Computed values

1. MnCsSe2 [I-4m2, #119]: r²SCAN+rVV10 ΔH_f -0.99 eV/atom
2. ZnCu2O2 [I-42d, #122]: DFT (r2SCAN) ΔH_f -0.78 eV/atom
3. Sn7Os3 [Im-3m, #229]: DFT-PBE ΔH_f 0.04 eV/atom
4. FeScGe [P-62m, #189]: DFT-PBE ΔH_f -0.56 eV/atom